Calculated properties

| Compound | System | Method | Remark | Electronic complexation energy (reactant complex minus separated reactants) [kJ/mol] | Eel(TS1, Si-O formation) − Eel(separated reactants) [kJ/mol] | ΔE_elec of the intermediate (adduct) vs. separated reactants [kJ/mol] | ΔEel of the second saddle point vs. separated reactants, P-O forms, Si-P breaks, O-O breaks and H transfer [kJ/mol] | Electronic energy of the product complex relative to the isolated reactants [kJ/mol] |
|---|---|---|---|---|---|---|---|---|
| the aqueous oxidation of the Si-P bond of SiH2(OH)-PH2 (a cluster model of phosphorus-doped silicon) by H2O2 with NH3 | 3 further explicit waters, etchant at 1 mol/L, its parts already together, multistep oxidation | ωB97M-V/SMD//B3LYP-D4 | this method missed its lab check | -40.0 | -14.7 | -34.5 | -10.3 | -440.1 |